{"compound": "HfMoWTiO8", "space_group": "Pmmm", "method": "LAK", "remark": "doubtful: the average over energy may be far from the value at the Fermi level itself, and can even change the other way", "density of states within about 0.4 eV of the Fermi energy [states/eV per atom]": 0.284}